Simulation summary

- otherwise H-covered Si(110), reaction Cl* + H* → HCl(g) (recombinative desorption) at two top atoms that face each other across a trough (Si-Cl and Ge-H), 1.25 nm² cell: transition-state theory on rev-vdW-DF2//r²SCAN+rVV10 (remark: r2SCAN+rVV10 missed its lab check on barriers; the products lie above the transition state) log10 of the rate coefficient for crossing the barrier, in s⁻¹, at 400 °C -4.0, log10 of the rate coefficient for crossing the barrier, in s⁻¹, at 600 °C 0.2, log10 of the rate coefficient for crossing the barrier, in s⁻¹, at 800 °C 2.8, log10 of the rate coefficient for crossing the barrier, in s⁻¹, at 1000 °C 4.6
- adsorbed RhCp on the Rh(211) surface, periodic surface cell of 1.78 square nanometres: rev-vdW-DF2 (remark: a lone adsorbate has a lower form) Φ(θ = 0.6 nm⁻²) 4.62 eV, mean net charge per adsorbate from Bader analysis, coverage 0.6 per nm² 0.24 e
- YAG (Y3Al5O12), Co_Al, substitutional site 16a, coordination number 6 with O ligands, mean bond length at the site 1.92 Å: r²SCAN (remark: this charge state isn't settled) QTAIM charge of the Co atom with the defect in the +2 charge state 1.83 e
- amorphous InGaZnO4 (a-InGaZnO4), nearest metal to an H on metal at an O vacancy holding one H (charge -1; with two electrons trapped on metals): r²SCAN ΔSCF (remark: not checked against measurements; a learned potential made the glass; most sites may ionize in a larger cell; some sites include a lasting rearrangement of the glass; most sites are probably less stable than at charge +1) 1σ spread of the In 3d core-level binding-energy shift over 16 sites where that atom is In 0.27 eV
- Al(C2H5)2(acac) on the Al-terminated Ni2Al3(10-11) slab, acac: acetylacetonate: detailed balance with unit sticking on r²SCAN+rVV10//rev-vdW-DF2 (remark: the same calculation in rev-vdW-DF2 missed its lab check on binding energies) log10 k_des(200 °C) in s⁻¹ -11.3, log10 k_des(300 °C) in s⁻¹ -5.8, log10 k_des(400 °C) in s⁻¹ -1.9
- monoclinic HfO2 (space group P2_1/c, No. 14), La_Hf-Sc_Hf complex, charge -1, spin 1/2, about C1 symmetry, nucleus: Hf with 7 O at 2.05 to 2.22 Å, 3.05 Å from the atom with the most spin: HSE (remark: this charge is never the stable one; the isotropic part lacks core polarization) ¹⁷⁷Hf A-tensor eigenvalue of smallest magnitude -7.76 MHz, intermediate-magnitude principal value of the ¹⁷⁷Hf hyperfine tensor -7.99 MHz, largest-magnitude principal value of the ¹⁷⁷Hf hyperfine tensor -9.06 MHz
- GaP (F-43m) with S on 1.56% of the P sites (3.9×10²⁰ cm⁻³), periodic array of neutral dopants, at the undoped r2SCAN lattice, no spin-orbit coupling: TASK on r²SCAN geometries (remark: not checked against measurements; the sampled k-points may miss some valleys) E_F relative to the CB edge (undoped host, equal number of excess electrons, jellium countercharge) 0.147 eV
- Mn_6 cluster on the clean InP(110) surface, unreacted with the surface: HSE06+D3(BJ)//r²SCAN+rVV10 (remark: the same calculation in r2SCAN+rVV10 missed its lab check; a larger cell may hold a lower, longer shape; rests on an intact structure that is metastable against reacting with the surface; the program warned about an electronic state; the flat form isn't level) E(heaped or upright) − E(flat-lying) 0.34 eV
- amorphous Ga-Zn oxide (Ga:Zn = 2:1), O atom (bonded to 1 Ga and 2 Zn; 2.83 Å from the defect) at an O vacancy (charge +2; the missing O was bonded to 2 Ga and 1 Zn; nearest metals Zn at 1.9 Å, Ga at 1.9 Å, Ga at 3.0 Å, Zn at 3.3 Å and Ga at 3.5 Å): HSE06 on r²SCAN geometries (remark: such values missed their lab check; a learned potential made the glass) C_Q(¹⁷O) 5.64 MHz
- PbZr0.5Ti0.5O3(001) thin-film capacitor (polar tetragonal P4mm phase) with Ni-terminated NiAl(001) electrodes at zero bias (short circuit), 16 cation planes thick, ending in (Zr,Ti)O2 below and PbO above, ordered alloy, CsCl-type NiAl strained to fit the film, abrupt single-domain model, at the top electrode: RPBE on r²SCAN+rVV10 geometries (remark: the same calculation in r2SCAN+rVV10 missed its lab check; carriers spilled into the film in r2SCAN+rVV10, so barriers and fields reflect a pinned band edge, not the interface; includes any change in the interface's bonding) change in electron Schottky barrier height on polarization reversal (P away from minus toward the electrode) 0.90 eV
- HfSiO4 (space group I41/amd), B on Si's site next to Si on Hf's site, charge -2, Cs symmetry, local vibrational mode: the 2nd highest of 3, mostly of atoms other than the defect's B, in a phonon gap: r²SCAN (remark: its lab check passed, but had no case like this) isotopic shift Δν in the harmonic approximation (¹⁰B relative to ¹¹B at the B atom of the defect) 0.6 cm⁻¹
- unsupported (211) nanosheet comprising 5 cationic layers of antipolar Pbca-ZrO2, planes indexed using lattice constants 10.1, 5.3, 5.1 Å, after adsorption of 3 HF on each face of the 91 Å² cell: r²SCAN on r²SCAN+rVV10 geometries (remark: not checked against measurements; sensitive to the arrangement of H) magnitude of the vacuum-level step across the film 0.00 eV
- CH3CH* + O* → CH3C* + OH* on Ir(100): RPBE//rev-vdW-DF2 (remark: a lower minimum lies just before the saddle) energy barrier measured from the isolated adsorbed reactants 0.42 eV
- amorphous indium-zinc oxide (1:2 In:Zn), In atom (with a share of the trapped electrons; neighbours O at 2.08, 2.09 and 2.15 Å; nearest metal In at 2.66 Å; 3.97 Å from the defect) at interstitial H (charge -1; as a hydroxyl; nearest metals Zn at 2.4 Å, Zn at 2.5 Å, In at 2.9 Å, Zn at 3.0 Å and In at 3.1 Å): r²SCAN (remark: a learned potential made the glass; it may ionize in a larger cell; metals trap two of the electrons, and in HSE06 such forms are almost never as stable as charge +1; includes a lasting rearrangement of the glass) additional s electron count in the atom's sphere compared with its defect-free value 0.14
- H3PO4-promoted aqueous hydrolysis of the Si–H bond in a SiH2(SiH3)-H cluster representing silicon, direct mechanism with no adduct intermediate, 3 additional explicit waters, etchant concentration 1 mol/L: ωB97M-V/SMD//B3LYP-D4 (remark: this method missed its lab check) ΔG‡ at 25 °C (maximum rise in G from the reactants or any prior minimum) 136.0 kJ/mol, log₁₀(k_TST/s⁻¹) per bond (25 °C, [etchant] = 1 M) -11.0, log_10 of the per-bond second-order Eyring rate constant (M⁻¹ s⁻¹) at 25 °C in the dilute limit -11.0
- non-crystalline GeS2, reaction S-S + H2O → S-OH + H-S of one molecule with one S-S bond, at one 2.05 Å bond picked as typical, with the attacked S bonded to 1 S and 1 Ge, and the leaving S to 1 S and 1 Ge at an angle of 101° to the bond, before the molecule comes: r²SCAN+rVV10 (remark: a learned potential made the glass) net charge on the attacked S by Bader partitioning -0.32 e, q_Bader(leaving S) -0.31 e
- GaSb, V_Ga-H_i complex, charge -2, C3v symmetry, local vibrational mode: the highest of 2, mainly a stretch of Sb-H: r²SCAN H→D isotope shift of the defect's harmonic vibrational frequency -554.6 cm⁻¹, H/D wavenumber ratio in the harmonic approximation on deuteration of the defect 1.408
- the reaction Co(acac)2* → Co(CH3C(O)CHC(CH2)O)(acac)* + H* on Co/Si-terminated CoSi(100) precovered with 5.1 CH3 per nm², 1.56 nm² cell, acac: acetylacetonate: optB88-vdW//rev-vdW-DF2 (remark: the same calculation in rev-vdW-DF2 missed its lab check on clean surfaces' barriers; any barrier to entering the layer is left out) transition-state energy referenced to the vapour-phase reactant -0.12 eV
- gaseous IrCp(CNMe), name: (cyclopentadienyl)(methyl isocyanide)iridium: binary-encounter-Bethe (BEB) theory on G0W0 levels//ωB97X-D3(BJ) (remark: not checked against measurements; a ground state's spin is unsure) total electron-impact ionization cross section at 8 eV 0.801 Å², total electron-impact ionization cross section at 10 eV 2.59 Å², total electron-impact ionization cross section at 12 eV 4.61 Å², total electron-impact ionization cross section at 15 eV 8.03 Å², total electron-impact ionization cross section at 20 eV 13.8 Å², total electron-impact ionization cross section at 30 eV 21.8 Å²
- MgO, N_O-H_i complex, charge +1, spin 1/2, about Cs symmetry, nucleus: Mg with 1 H at 1.94 Å, 5 O at 1.96 to 2.14 Å and 1 N at 2.29 Å, 2.29 Å from the atom with the most spin, mean of 2 alike: PBEsol on HSE06 geometries e²qQ/h for ²⁵Mg 1.77 MHz, spin density integrated over the atom's Voronoi cell 0.004 electrons
- an N vacancy near the interface of SiO2 on the polar faces of GaN, 5.9 Å into the GaN from interface 2, the N face, (000-1), of GaN against SiO2, at a site bonded to 4 Ga: HSE (remark: one site in one model) shortest Ga-Ga distance across the vacancy in charge state -1 2.68 Å
- wurtzite-structure ZnO with 12.5% cation-site occupancy by lanthanum and 6.25% charge-compensating metal-site vacancies, 0 GPa, one Zn39La6O48 quasirandom supercell, spatially uniform +P to −P switching through P6_3/mmc: r²SCAN+rVV10 V_TS per cation 23.88 Å3, transition-state c/a ratio 1.339, theoretical E_g (at the transition state) 1.65 eV
- pristine (111) facet of Au, ordered monolayer of the alcohol C4H10O (R-OH → RO* + ½ H2, R = butyl), molecular coverage 4.58 nm⁻², 1 per periodic cell: rev-vdW-DF2 (remark: not checked against measurements; without the herringbone reconstruction) grafting energy per molecule from the vapour onto the ungrafted surface (favourable when negative) 0.56 eV, SAM formation energy per area vs the unfunctionalized surface and gas-phase precursor (favorable when negative) 2.6 eV/nm², bare-surface work function Φ_0 5.44 eV
- first intermediate in the aqueous cleavage of the Si-O bond of Si(OH)F2-OSi(OH)3 (a cluster model of SiO2) by HF with H3PO4, 3 further explicit waters, etchant at 1 mol/L, its parts already together, associative path; at this point: adduct: B3LYP-D4/C-PCM Si–O_LG distance (LG: leaving group) 1.659 Å